First-principles data

[r2SCAN+rVV10] CsBiMgI6 in P312: electron effective mass = 1.50 m_e
[r2SCAN+rVV10] Tl5Hg2I4Br5 in I4/mcm: field gradient Vzz (I) = 51.8 ×10²¹ V/m², field gradient's asymmetry (I) = 0.36, quadrupole coupling size (I) = 862 MHz, highest NQR line (I) = 252 MHz
[DFT (r2SCAN)] Cr14VS20 in C2/m: volume = 16.7 Å³/atom
[r2SCAN+U+rVV10] CsTiBr3 in C2/m: Neel temperature = 4.5 K, mean field temperature = 67 K, Curie Weiss temperature = 63 K, magnon bandwidth = 41 meV, fastest magnon speed = 0.56 km/s
[DFT (r2SCAN)] BaCu2HfS4 in I222: electron effective mass = 0.88 m_e
[DFT (r2SCAN)] Sr2Sn3 in P4/mbm: volume = 32.5 Å³/atom
[hybrid DFT (HSE06)] Cs4Mn3Cl10 in I4/mmm: computed band gap = 5.36 eV
[r2SCAN+rVV10 shifted to the HSE06 gap] K3SmAs2S8 in C2/c: refractive index at 589 nm (at 31° from a) = 2.13, refractive index at 589 nm (at 57° from c) = 2.22, refractive index at 589 nm (along b) = 2.26